Simulation summary

At the ωB97M-V/SMD//B3LYP-D4 level, the intermediate in the aqueous cleavage of the As-O bond of As(OH)2-OAs(OH)2 (a cluster model of the native oxide of a III-V compound of As) by acid hydrolysis with H3O⁺ (3 further explicit waters, etchant at 1 mol/L, associative path; at this point: adduct) shows a As-O Wiberg bond order (bond to the leaving group) of 0.32, an intrinsic atomic orbital charge on the central As of 1.41 e and an intrinsic atomic orbital charge on the leaving O of -0.78 e.